Simulation summary

Formula & Method & Remark & Result \\
\hline
the reaction TiI* → Ti* + I* on Si-terminated TiSi(210) (axes b < c < a) & harmonic transition-state theory on optB88-vdW//rev-vdW-DF2 & the same calculation in rev-vdW-DF2 missed its lab check on barriers & log10 k_fwd (s⁻¹) at 200 °C 2.0; log10 k_fwd (s⁻¹) at 300 °C 3.8; log10 k_fwd (s⁻¹) at 400 °C 5.1; log10 of the reverse rate coefficient in s⁻¹ per surface site at 300 °C, for unit coverages of the reacting species 12.9 \\
gas-phase dissociative electron attachment e⁻ + B(tBu)Cl2 → BCl2 + tBu⁻ & r²SCAN-D4//ωB97X-D3(BJ) & not checked against measurements & 0 K thermochemical threshold energy 3.89 eV \\